Calculated properties

Al₄Sb₃As (space group P4̄3m), In at the Al position (In_Al), chemically ordered alloy by r²SCAN+rVV10 -> QTAIM charge of the In atom with the defect in the 0 charge state 0.59 e
(011̄2) InF₃, top In atom (originally bonded to 6 F) carrying 3 dmae (the surface has 3 F fewer; dmae = 2-dimethylaminoethoxide), 1.17 nm² slab cell by r²SCAN+rVV10 (remark: crowded by its periodic images) -> Bader charge q of the indium atom 2.14 e, net Bader charge of all ligands -1.63 e, outward shift of the In atom 0.10 angstrom, shortest In-surface bond distance, d_min 2.08 angstrom, number of bonds still linking the In atom to the surface 3